Task: estimate the HSE06+BSE result for zircon-type ScVO$_4$ in I4$_1$/amd.
Answer: binding energy of the lowest direct exciton 0.526 eV and refractive index at 589 nm with excitons 2.302

Q: What does G0W0+BSE give for KNa3H4S4 in P1?
A: The binding energy of the lowest direct exciton is 1.129 eV, the reflectance at 589 nm is 6.485 % and the refractive index at 589 nm is 1.683.

Q: What does HSE06+BSE give for Li3PS4 in I-42m?
A: The binding energy of the lowest direct exciton is 0.705 eV and the refractive index at 589 nm with excitons is 2.294.

Q: What does G0W0+BSE give for a two-dimensional (2D) nanosheet of AlB$_3$N$_2$P$_2$ in Cm (1L)?
A: The binding energy of the lowest direct exciton is 1.060 eV and the energy of the lowest bright exciton is 2.912 eV.

Q: What does HSE06+BSE give for the HgGeSe (100) surface in P2$_1$/m (3.9-Å-thick slab)?
A: The binding energy of the lowest direct exciton is 0.662 eV.

Task: estimate the HSE06+BSE result for CaHF in F-43m.
Answer: binding energy of the lowest direct exciton 1.885 eV, energy of the lowest bright exciton 4.708 eV, onset of strong absorption (10 per μm) 4.493 eV, reflectance at 589 nm 7.919 % and refractive index at 589 nm 1.783

Task: estimate the G0W0+BSE result for a two-dimensional (2D) nanosheet of matlockite-type PbFI (1L).
Answer: binding energy of the lowest direct exciton 0.741 eV and energy of the lowest bright exciton 3.822 eV

Task: estimate the HSE06+BSE result for the ZnO (110) surface in I4cm (4.5-Å-thick slab).
Answer: binding energy of the lowest direct exciton 1.379 eV and energy of the lowest bright exciton 1.561 eV